Simulation summary

tellurium dioxide (Fdd2, #43), (0 1 0) surface plane, film 7.9 angstroms in thickness by r2SCAN+D4 => conduction band minimum below the vacuum level 2.70 eV
yttrium niobate (P2/c, #13), (0 1 0) surface plane, film 10.8 angstroms in thickness by HSE06 hybrid DFT => conduction band minimum below the vacuum level 3.39 eV
Lu2Te3 (Fddd), (001) surface, 12.6 Å film by DFT (PBEsol) => conduction band minimum below the vacuum level 4.04 eV
TiGeO4 (P21/c, #14), (0 0 1) surface plane, film 7.4 angstroms in thickness by HSE06 hybrid DFT => conduction band minimum below the vacuum level 4.21 eV
Hf2PtS3Se3, nanosheet by HSE06 hybrid DFT => conduction band minimum below the vacuum level 4.53 eV
tin monosulfide (P4/nmm, #129), (0 0 1) surface plane, film 5.7 angstroms in thickness by optB86b-vdW => conduction band minimum below the vacuum level 3.28 eV [observed: SnS (Pnma): electron affinity 3.65 eV (single crystal, 300 K, XPS and IPES)]
o-silicon diphosphide (Pnma, #62), nanosheet, number of layers: 3 by r2SCAN+D3(BJ) => conduction band minimum below the vacuum level 4.22 eV
antimony oxysulfide (Cmc21, #36), (1 1 0) surface plane, film 7.4 angstroms in thickness by HSE06 hybrid DFT => conduction band minimum below the vacuum level 3.42 eV